Calculated properties

YAlO3 (Pnma) | a learned potential, quasi-harmonic to first order, on a structure that the potential relaxed and DFT didn't | αc (300 K, MLIP) 8.9 ppm/°C [experiment: linear thermal expansion coefficient = 9 10⁻⁶/K (perovskite, single crystal)]
magnesium indium gallium oxide (MgInGaO4) (P4_122) | DD-r2SCANH with spin-orbit coupling | DD-r²SCANH Eg(min. direct) − Eg(fundamental) 0.00 eV
lanthanum scandium oxide (La3ScO6) (R-3) | first-order quasi-harmonic phonons in HSE06 (with r2SCAN's k-mesh correction) | HSE06 volume at 300 K including vibrational effects 16.57 Å³ per atom | degree of cancellation of the positive part of the thermal expansion by negative-γ phonon modes at 300 K with the HSE06 hybrid functional 3 %
lithium vanadium chloride (LiVCl4) (P2/c) | r2SCAN+rVV10 | cell volume per atom 21 Å³ per atom
holmium orthoarsenate (I4_1/a), (001) facet | r2SCAN+rVV10 (remark: 4f levels left out) | valence band maximum below the vacuum level 7.8 eV
B-site ordered inverse spinel NFO (P4_122), temperature: 300 | Boltzmann equation in the hybrid HSE06 | HSE06 mean relative line width of the phonon modes at 300 K from the Peierls-Boltzmann equation 1.42 % | relative coherence contribution to the lattice thermal conductivity at 300 K (BTE, HSE06) 2.81 %
intermetallic GdRuSn (P4/nmm) | r2SCAN meta-GGA | cell volume per atom 23 Å³ per atom
niobium chromium silicide (Nb4Cr2Si5) (Ibam) | r2SCAN meta-GGA | maximum on-site magnetic moment 2.05 μB | magnetic polarization J 0.00 T | magnitude of the spin polarization at the Fermi level 0.00 % | ferromagnetic stabilization energy relative to the lowest competing magnetic order -98 meV per magnetic atom